Ga5AlN2As4 in Cm by DFT (PBEsol) -> density of states within about 0.4 eV of the Fermi level 0.043 states/eV per atom